compound, case, method, remark, result
O_i near the SiO2/GaN interfaces (polar faces of GaN), "0.8 Å into the amorphous SiO2 from interface 1, the Ga face, (0001), of GaN against SiO2, bonded to 2 Ga + 1 Si at charge +1, bonded to 1 Ga + 1 Si at charge -2", r2SCAN meta-GGA, one site in one model; the defect moves or rebonds away from this site; the same calculation in HSE06 missed its lab check, effective correlation energy U_eff at charge state 0 1.47 eV; effective correlation energy U_eff at charge state -1 -0.07 eV
an O vacancy near the interface of orthorhombic HfO2(100) on amorphous SiO2, "2.1 Å into the amorphous SiO2 from interface 2, at a site bonded to 2 Si", HSE06 hybrid DFT, one site in one model; not converged with the cell's size; this method missed its lab check, effective correlation energy U_eff at charge state +1 -1.87 eV
Si vacancy near the interface of a SiO2 layer on 4H-SiC(1-100), "5.6 Å past interface 2 into 4H-SiC, position bonded to 4 carbon atoms", r2SCAN meta-GGA, one site in one model; the same calculation in HSE06 missed its lab check, effective correlation energy U_eff at charge state -2 0.40 eV; effective correlation energy U_eff at charge state -3 0.48 eV